DFT results

LiC12 [P6/mmm]
functional: r²SCAN+rVV10
shortest C–C bond length: 1.43 Å
distance between the nearest lithium and carbon atoms: 2.34 Å

AlAg5La6 [Cmmm]
functional: r²SCAN
450 nm reflectance: 50 %
550 nm reflectance: 52 %
633 nm reflectance: 57 %
650 nm reflectance: 58 %

InMg5Sc4 [C2/m]
functional: r²SCAN
total magnetic moment per atom: 0.03 Bohr magnetons per atom

La2Y3Mg [P-1]
functional: r²SCAN
plasma energy: 1.85 eV
v_F,rms: 1.90 ×10⁵ m/s
figure of merit ρ_0λ: 30.1 ×10⁻¹⁶ Ω m²
min. plasma freq.: 1.59 eV
ω_p,max: 1.99 eV
ρλ along the most favorable axis: 26.4 ×10⁻¹⁶ Ω m²

CaMg2Cl6·12H2O [R-3]
functional: r²SCAN+rVV10
E above hull: 5 meV atom⁻¹
cohesive energy: 3.69 eV atom⁻¹
ρ: 1.74 g/cc
lab value: density 1.664 g/cm³ (tachyhydrite)

Sn2PtIrLa [P4/nmm]
functional: HSE
theoretical E_g: 0.00 eV

AlInHgTe2Se2 [P1]
functional: r²SCAN+rVV10
m_e* (DOS): 0.15 m0
N_c at room temperature: 1.5e+18 cm^-3
energy separation to the next conduction band: 0.68 eV
effective mass of holes: 0.41 m0
hole density-of-states effective mass: 0.84 m0
N_V (300 K): 1.9e+19 cm^-3

Bi2CrZr6 [P-62m]
functional: r²SCAN
orbital-resolved DOS at E_F for Zr 4d (eV⁻¹ per Zr atom): 0.80
orbital-resolved DOS at E_F for Cr 3d (eV⁻¹ per Cr atom): 0.60
orbital-resolved DOS at E_F for Bi 6s (eV⁻¹ per Bi atom): 0.004
orbital-resolved DOS at E_F for Bi 6p (eV⁻¹ per Bi atom): 0.077